First-principles data

WAl (space group Pm-3m) by PBEsol => electronic DOS in a window of about ±0.4 eV centered on the Fermi energy 1.093 states/eV per atom, ħω_p (directional average) 7.665 eV, ρ × λ (directional average) 5.073 10⁻¹⁶ Ω m², total energy with respect to the P4/nmm structure 441.6 meV per atom
V6Mo3MnCr2 (space group Cmmm) by HSE12s+SOC => electronic DOS in a window of about ±0.4 eV centered on the Fermi energy 0.599 states/eV per atom
Zr2S (space group Cmcm) by optB88-vdW => electronic DOS in a window of about ±0.4 eV centered on the Fermi energy 0.575 states/eV per atom
CoAlSi (space group P4/nmm) by LDA => electronic DOS in a window of about ±0.4 eV centered on the Fermi energy 0.520 states/eV per atom
BaSr4Mg (space group P4/mmm) by HSE03 => electronic DOS in a window of about ±0.4 eV centered on the Fermi energy 1.142 states/eV per atom
BaPb3-type yttrium trialuminide by mBEEF => electronic DOS in a window of about ±0.4 eV centered on the Fermi energy 0.318 states/eV per atom, total energy with respect to the P63/mmc structure 4.73 meV per atom
Nb2Au3 (space group Fmmm) by HSE06 => electronic DOS in a window of about ±0.4 eV centered on the Fermi energy 0.569 states/eV per atom
diamond-structure lead by HSE06 => electronic DOS in a window of about ±0.4 eV centered on the Fermi energy 0.230 states/eV per atom, highest zone-center phonon frequency of the computed cell 114.9 1/cm
ordered Zr0.5Ti1.5N (space group Imma), under 8 GPa by optB86b-vdW => electronic DOS in a window of about ±0.4 eV centered on the Fermi energy 0.532 states/eV per atom
Cs2RbNi3H9 (space group R-3m) by LDA => electronic DOS in a window of about ±0.4 eV centered on the Fermi energy 0.249 states/eV per atom
Pt5Ni (space group Amm2) by PBEsol => electronic DOS in a window of about ±0.4 eV centered on the Fermi energy 1.669 states/eV per atom, spin polarization near E_F -19.40 %, largest local spin magnetic moment μ_spin 0.760 μB
Bi2Sn3P6 (space group R3m) by HSE06 => electronic DOS in a window of about ±0.4 eV centered on the Fermi energy 0.206 states/eV per atom
Zr2ZnAl3 (space group P6_3/mmc) by HSE06 => electronic DOS in a window of about ±0.4 eV centered on the Fermi energy 0.402 states/eV per atom
Co4Hf3Ga (space group Im-3m) by HSE12 => electronic DOS in a window of about ±0.4 eV centered on the Fermi energy 0.355 states/eV per atom, spin polarization near E_F 41.78 %, largest local spin magnetic moment μ_spin 1.615 μB, mixing energy relative to CoGa and CoHf in the Pm-3m structure -4.696 meV per atom
Y6C2NO3 (space group C2/m), under 6 GPa by HSE06 => electronic DOS in a window of about ±0.4 eV centered on the Fermi energy 0.116 states/eV per atom
FePd3 (space group P4/mmm) by rVV10 => electronic DOS in a window of about ±0.4 eV centered on the Fermi energy 1.166 states/eV per atom, largest local spin magnetic moment μ_spin 3.291 μB; vs measured: FePd3 (Cu3Au type, Pm-3m): ordered moment = 2.7 μB (for Fe)
ScZrSi2As2 (space group P4mm) by PBEsol => electronic DOS in a window of about ±0.4 eV centered on the Fermi energy 0.512 states/eV per atom, highest zone-center phonon frequency of the computed cell 337.3 1/cm
Pd5Pt3Si4 (space group I-42m) by TM => electronic DOS in a window of about ±0.4 eV centered on the Fermi energy 0.375 states/eV per atom, mixing energy relative to Pt2Si and Pd2Si in the I4/mmm structure -15.51 meV per atom
BaSrMg2Ge2 (space group P4mm) by r2SCAN-L => electronic DOS in a window of about ±0.4 eV centered on the Fermi energy 0.113 states/eV per atom
La6InAgZn4 (space group I4/mmm), +1.2% strain applied along the [001] axis by r²SCAN => electronic DOS in a window of about ±0.4 eV centered on the Fermi energy 0.920 states/eV per atom, strain energy per atom 0.438 meV per atom, uniaxial stress (tension positive) 0.401 GPa
chromium ditelluride (space group Pa-3) by PBEsol => electronic DOS in a window of about ±0.4 eV centered on the Fermi energy 0.609 states/eV per atom, spin polarization near E_F -7.61 %, largest local spin magnetic moment μ_spin 2.596 μB
Zr3Ti2Ag (space group P4/mmm) by SOGGA => electronic DOS in a window of about ±0.4 eV centered on the Fermi energy 1.107 states/eV per atom
HfSn4Se9Te (space group P3m1) by LDA => electronic DOS in a window of about ±0.4 eV centered on the Fermi energy 0.132 states/eV per atom
Ti3CrN4 (space group Pm-3m) by r²SCAN => electronic DOS in a window of about ±0.4 eV centered on the Fermi energy 0.389 states/eV per atom, spin polarization near E_F -3.27 %, highest zone-center phonon frequency of the computed cell 573.8 1/cm
ordered TaGe0.25Si1.75 (space group P4mm) by LDA => electronic DOS in a window of about ±0.4 eV centered on the Fermi energy 0.287 states/eV per atom
Ba2MgCa (space group Imm2) by HSE06 => electronic DOS in a window of about ±0.4 eV centered on the Fermi energy 0.779 states/eV per atom
4Hb-tantalum disulfide, (0001) plane strained biaxially by +1%, remaining dimensions unchanged by rVV10 => electronic DOS in a window of about ±0.4 eV centered on the Fermi energy 0.565 states/eV per atom, strain energy per atom 2.785 meV per atom, average of the two in-plane principal stresses (tension taken as positive) 2.197 GPa
Ta2Mo4CrWN4 (space group I4mm) by LDA => electronic DOS in a window of about ±0.4 eV centered on the Fermi energy 0.398 states/eV per atom, spin polarization near E_F 23.35 %, largest local spin magnetic moment μ_spin 2.226 μB
Zr2NiAl8 (space group P4/mmm) by LDA => electronic DOS in a window of about ±0.4 eV centered on the Fermi energy 0.382 states/eV per atom
TaMoS4 (space group P1) by optB86b-vdW => electronic DOS in a window of about ±0.4 eV centered on the Fermi energy 0.492 states/eV per atom
TiCu3 (space group P4/mmm) by PBEsol+SOC (remark: doubtful) => electronic DOS in a window of about ±0.4 eV centered on the Fermi energy 1.343 states/eV per atom, largest local spin magnetic moment μ_spin 0.507 μB, largest magnitude of the atomic orbital moment μ_L 0.004 μB
ordered Ta0.5Nb0.5W0.5Mo0.5 (space group I4/mmm) by LDA => electronic DOS in a window of about ±0.4 eV centered on the Fermi energy 0.709 states/eV per atom